crystal; space group; method; V/N [A^3/atom]
MoRbF6; Immm; r²SCAN+U; 25.9
Sc3Ni2Cu3; P-62m; r2SCAN meta-GGA; 15.5
ZnAuPdSr; R3m; r2SCAN meta-GGA; 22.6
Au2Ba6N; P21/c; r2SCAN meta-GGA; 39.0
AlZn3Mg4Sr2; P-4m2; r2SCAN meta-GGA; 24.6
TcAgBr5; C2/c; r²SCAN+rVV10; 30.0
CuNi2FeN; P4/mmm; r2SCAN meta-GGA; 10.4
LaAgC2O6; C2/c; r2SCAN meta-GGA; 13.7
RhCuAg2F6; P21/c; r2SCAN meta-GGA; 12.8
Sn2CrTi6; P-62m; r2SCAN meta-GGA; 18.0
Zr2FeCu; P4/mmm; r2SCAN meta-GGA; 17.0
Fe2P5O16; P2/c; r²SCAN+U; 13.8
zinc monouranate; Cmmm; r2SCAN meta-GGA; 12.5
NpK2F8; I4/mmm; r2SCAN meta-GGA; 19.3
AlZn8; I4/mmm; r2SCAN meta-GGA; 14.6
GaGd3N; Pm-3m; r2SCAN meta-GGA; 22.2
Y3Si2; Immm; r2SCAN meta-GGA; 24.0
NbGaBa4O8; P21/c; r2SCAN meta-GGA; 16.8
IrIn3; P42/mnm; r2SCAN meta-GGA; 22.5
Bi2RuZr6; P-62m; r2SCAN meta-GGA; 22.6
C19H15ClN2O; P-1; r²SCAN+rVV10; 9.6
CaMg6Zn6; Immm; r2SCAN meta-GGA; 18.6
Pd5Sc2Ge; Pbam; r2SCAN meta-GGA; 15.9
UNa2RbBr6; R3; r²SCAN+U; 35.3